First-principles data

| Formula | Space group | System | Functional | Remark | Overall reaction energy per atom removed [eV] |
|---|---|---|---|---|---|
| ScF₃ (bulk) | Pm-3m | etch reaction ScF3(s) + 2 HI(g) → ScFI2(g) + 2 HF(g) | ωB97M-V//r2SCAN+rVV10 | only r2SCAN+rVV10 has a lab check's verdict | 4.22 |